DFT results

- Cs₃KSe₂ (No. 115): GGA-PBEsol (remark: without LO-TO splitting) maximum zone-center phonon frequency (no LO-TO splitting) 106 cm⁻¹
- CsNaHgTe₂ (No. 119): DD-RSH-CAM calculated minimum direct band gap 1.418 eV